According to MS0, Cs2CuAuCl6 [I4/mmm] (remark: doubtful: it includes the strain energy of another functional's geometry) has a formation energy from the elements of -1.22 eV atom⁻¹.

According to r2SCAN+rVV10, the (110) facet of Fe₂La₂NP₂ [C2/m, no. 12] (3.5 Å thick film) (remark: doubtful: it includes the strain energy of another functional's geometry) has a surface formation energy of 1.45 J/m^2.

According to DFT (PBEsol), the (100) facet of Fe₂GePY [I4mm, no. 107] (5.8 Å thick film) (remark: doubtful) has an average nearest-neighbor distance of 2.346 Å, a separation of the film's two opposite outermost atomic planes of 4.249 Å and a shortest interatomic distance of 2.108 Å.

According to DFT-LDA, the (100) surface of ScPtIn2 [I4/mmm] (9.0 Å film) (remark: doubtful) has an average DOS within approximately ±0.2 eV of the Fermi level of 0.558 states/eV per atom.